DFT results

According to DFT (r2SCAN), YRuAl5 (P4/mmm) (remark: metallic, and in good metals electrons carry most of the heat) has a B/G of 1.36, a longitudinal sound velocity of 6.84 km s⁻¹, a transverse speed of sound of 4.17 km s⁻¹, a mean sound velocity v<sub>m</sub> of 4.60 km s⁻¹, a Θ<sub>D</sub> of 522 K and a minimum lattice thermal conductivity of 1.2 W/(m K).
According to r²SCAN+rVV10, RbLiTeS3 (Cmcm) has a nearest-neighbour Li–S distance of 2.38 Å, a nearest-neighbour Te–S distance of 2.68 Å and a nearest-neighbour Rb–S distance of 3.31 Å.
According to DFT (r2SCAN), Y2Rh3Ga9 (Cmcm) has a calculated bandgap of 0.0 eV.
According to r²SCAN+U+rVV10, FeSn2F6 (P-1) has a second-order elastic constant C<sub>24</sub> of -0.7 GPa, a second-order elastic constant C<sub>25</sub> of -1.2 GPa, a second-order elastic constant C<sub>26</sub> of -0.1 GPa, a second-order elastic constant C<sub>34</sub> of 0.5 GPa, a second-order elastic constant C<sub>35</sub> of 1.1 GPa and a second-order elastic constant C<sub>36</sub> of 0.4 GPa.